{"formula": "KCrF3", "sg": "P4/mmm", "xc": "r2SCAN+U", "avg. Bader charge (K) [e]": 0.90, "avg. Bader charge (Cr) [e]": 1.60, "avg. Bader charge (F) [e]": -0.83}
{"formula": "CaO8P2Sn", "sg": "No. 15", "xc": "r2SCAN meta-GGA", "electron effective mass along b [m₀]": 0.53, "electron effective mass in a direction tilted 8 degrees from the c axis [m₀]": 0.81, "effective mass of conduction electrons along a direction inclined 8° to the reciprocal lattice vector a* [m₀]": 0.89}
{"formula": "C12H18CdN10O10P2", "sg": "No. 2", "xc": "r2SCAN+rVV10", "energy above the convex hull [meV per atom]": 193, "atomization energy per atom [eV per atom]": 4.72, "ρ [g/cm3]": 2.06}
{"formula": "PdSSn", "sg": "No. 198", "xc": "r2SCAN meta-GGA", "ratio of bulk to shear moduli (K/G)": 2.09, "longitudinal sound velocity [km/s]": 4.83, "vt [km/s]": 2.61, "average acoustic velocity [km/s]": 2.92, "ΘD [K]": 322, "κph,min [W/(m·K)]": 0.77}